- monoclinic yttrium indium nitride YIn₂N₃ in C2/c, monoclinic: mBJ mean electron mass 0.20 m_e
- LuYAl2O6 in P4/mmm, at 4.5 GPa: DFT (PBEsol) mean electron mass 0.44 m_e
- monoclinic potassium bismuth hafnium oxide KBiHf₂O₆ in C2/m, monoclinic: WC mean electron mass 1.37 m_e
- tetragonal KAg₂PS₄ in I4̄2m, tetragonal, +3% isotropic strain within the (100) plane: DFT (PBE) mean electron mass 0.24 m_e
- orthorhombic Sr₂OCl₂ in Cmmm, orthorhombic, at p = 3 GPa: r2SCAN meta-GGA mean electron mass 0.62 m_e
- K3Cl2I in P-6m2, at 6 GPa: DFT (PBEsol) mean electron mass 0.43 m_e
- 8H-SiC: DFT (PBEsol) mean electron mass 0.38 m_e; vs measured: SiC (alpha, wurtzite, P63mc): electron mass 0.6 m_e (300 K)
- rhombohedral magnesium zinc oxide Mg₃Zn₄O₇ in R3m, rhombohedral, +2% isotropic strain within the (112̄0) plane: DFT (PBE) mean electron mass 0.24 m_e